DFT results

Formula, Symmetry, System, Method, Remark, Result
Mg3PAs, Cmme, -, DFT (PBE), -, volume 22.9 Å³/atom
Mg5Hg3S4Se4, R3m, +3% biaxial strain in the (0001) plane, DFT (PBE), -, "energy relative to the unstrained cell 12.17 meV/atom; mean in-plane stress, positive in tension 2.433 GPa"
SrCaHfAlO6, F-43m, -1.5% biaxial strain in the (001) plane, MACE-MPA-0 (machine-learned potential), -, "energy relative to the unstrained cell 5.237 meV/atom; mean in-plane stress, positive in tension -4.644 GPa"
rock-salt TiN, Fm-3m, -1.5% biaxial strain in the (001) plane, DFT (PBEsol), -, lowest optical phonon at the zone centre (negative if imaginary) 516.5 cm⁻¹
matlockite-type BaFBr, P4/nmm, -, PW91, -, hole mass (harmonic mean over directions) 1.234 m_e
NbW2CN2, P-6m2, -, DFT-LDA, -, volume 10.2 Å³/atom
WNi, P4/mmm, "-3.6% biaxial strain in the (001) plane, other dimensions held", DFT (PBEsol), -, "density of states within about 0.2 eV of the Fermi level 0.941 states/eV per atom; mean Fermi velocity 4.164 10⁵ m/s; energy relative to the unstrained cell 76.38 meV/atom; mean in-plane stress, positive in tension -28.18 GPa"
TiCl3, -, "nanosheet, on the lattice of AlCl3", DFT (PBE), -, mean distance to the nearest neighbour 2.423 Å; height between the outermost atoms 2.834 Å; mean distance from the Ti site to its 6 nearest neighbours 2.423 Å
Ti2CN, P3m1, -, r2SCAN meta-GGA, -, volume 9.8 Å³/atom
TlNaPb2I6, P4/mmm, -, DFT (PBEsol), without LO-TO splitting, top optical phonon 124 cm-1
Ag2In, P63/mmc, -, DFT (PBE), -, volume 19.8 Å³/atom
HfZrTi2Si8, Amm2, -, DFT (PBEsol), -, elastic Debye temperature 594.2 K
ordered Sn0.5Ge0.5, C2/m, +1.5% biaxial strain in the (010) plane, DFT (PBEsol), without LO-TO splitting, top optical phonon 159 cm-1
TaNb2N3, Immm, at 6 GPa, r2SCAN+rVV10, -, density of states within about 0.2 eV of the Fermi level 0.430 states/eV per atom
MoHfSiN, R3m, -, optB88-vdW, -, density of states within about 0.2 eV of the Fermi level 0.742 states/eV per atom; mean Fermi velocity 3.080 10⁵ m/s
CrCuSeTe, P3m1, -0.8% uniaxial strain along [0001], DFT (PBEsol), doubtful, "uniaxial stress, positive in tension -0.410 GPa"
NaCuB2Te4, I422, at 4 GPa, DFT (PBEsol), -, density of states within about 0.2 eV of the Fermi level 0.138 states/eV per atom
ordered Ge0.25Sn0.75O2, Immm, -, rigid-ion Morse (force field), -, volume 11.3 Å³/atom
RbInS2, P63/mmc, -, DFT (PBEsol), -, density 4.432 g/cm³; mean distance to the nearest neighbour 2.807 Å; lattice constant a 3.902 Å; lattice constant c 15.03 Å; mean distance from the Rb site to its 6 nearest neighbours 3.252 Å
YLuO3, R3c, "+1.5% uniaxial strain along [11-20], other dimensions held", DFT (PBEsol), doubtful, hole mass (harmonic mean over directions) 1.670 m_e; energy relative to the unstrained cell 2.697 meV/atom
InGa4Sb5, I-4m2, -, revPBE+D3(BJ), -, volume 29.7 Å³/atom
Hf4Zr3N7, R-3m, +1% uniaxial strain along [0001], MACE-MPA-0 (machine-learned potential), -, volume 12.0 Å³/atom
Mg4Sb2O9, P-3c1, -, PET-MAD-S 1.6 (machine-learned potential), without LO-TO splitting, top optical phonon 753 cm-1
Ag2AuAl, P3m1, at 2.5 GPa, CHGNet 0.3.0 (machine-learned potential), -, volume 17.0 Å³/atom